Crystal, Symmetry, System, Method, Result
CuS2, Pa-3, "-3% uniaxial strain along [111], other dimensions held", PET-OMat-S (machine-learned potential), "energy relative to the unstrained cell 6.166 meV/atom; uniaxial stress, positive in tension -4.027 GPa"
rhombohedral BaTiO3, R3m, -4.5% uniaxial strain along [0001], PET-OMat-S (machine-learned potential), "energy relative to the unstrained cell 18.90 meV/atom; uniaxial stress, positive in tension -10.50 GPa"
GaAlO3, R3c, +1.6% uniaxial strain along [0001], MACE-MPA-0 (machine-learned potential), "energy relative to the unstrained cell 2.308 meV/atom; uniaxial stress, positive in tension 4.979 GPa"
PbSi4CGe4, Imm2, "+3% biaxial strain in the (001) plane, other dimensions held", DFT-LDA, "energy relative to the unstrained cell 19.89 meV/atom; mean in-plane stress, positive in tension 5.137 GPa"